DFT results

| formula | space group | case | functional | result |
|---|---|---|---|---|
| TiNbS3Se | Cm, no. 8 | - | r2SCAN+rVV10 | DOS within ~0.2 eV of EF 0.430 states/eV per atom |
| TiNbMo4 | P-3m1, no. 164 | - | LDA | DOS within ~0.2 eV of EF 0.666 states/eV per atom |
| IrPtAl2 | Cmme, no. 67 | in the IrCuAl2 lattice | PBEsol | DOS within ~0.2 eV of EF 0.425 states/eV per atom |
| Al2PAs | R-3m | +2.4% biaxial strain in the (0001) plane, other dimensions held | r2SCAN-L | DOS within ~0.2 eV of EF 0.351 states/eV per atom; E(ε) − E(0) 12.69 meV atom⁻¹; average in-plane stress (tensile positive) 4.883 GPa |